r2SCAN+rVV10 gives an inhibitor layer of (dimethylamino)trimethylsilane (bound by SiMe3(NMe2) → SiC5H14N* + ½ H2) on bare tetragonal W2N(001) (β-Mo2N structure type) (lateral cell area 1.46 nm², 0.7 molecules per square nanometre) (remark: the slab has a lower form) a mean length of the C-W bonds to the surface of 2.20 Å, a mean length of the N-W bonds to the surface of 2.36 Å, a mean Bader charge of a molecule's largest adsorbed fragment of -0.55 e and a change in the cell's dipole moment from the uninhibited surface (positive if its positive end points outward) of 0.61 e Å.